Calculated properties

## monoclinic Ba2ZnAsSb (space group P21/m)
HSE06 hybrid DFT results
formation energy: -1.04 eV/atom

## 1T-PdSe2
rVV10 results
density of states within about 0.2 eV of the Fermi level: 0.437 states/eV per atom
mean Fermi velocity: 5.370 10⁵ m/s

## monoclinic ordered Mg0.5Hg0.5O (space group C2/c)
SevenNet-0 (machine-learned potential) results
formation energy: -1.47 eV/atom

## monoclinic Sr-Ir-Cd compound Sr2IrCd (space group Cm)
HSE06 hybrid DFT results
volume: 35.9 Å³/atom

## rhombohedral AgCuF6 (silver copper fluoride) (space group R-3)
TASK results
net magnetic moment: 0.03 μB/atom

## monoclinic Ba3MoO6 (barium molybdenum oxide) (space group C2/m)
r2SCAN meta-GGA results
volume: 16.9 Å³/atom

## In3Al4P4As3 (space group R3m)
DFT-LDA results
theoretical smallest direct gap: 0.819 eV

## triclinic Mg4Hg2Te3S3 (space group P1)
r2SCAN meta-GGA results
hole mass (harmonic mean over directions): 0.462 m_e
highest zone-centre vibration of the computed cell: 354.3 cm⁻¹
energy of mixing from Mg2HgTe3 and Mg2HgS3 in the Cc structure: 47.88 meV/atom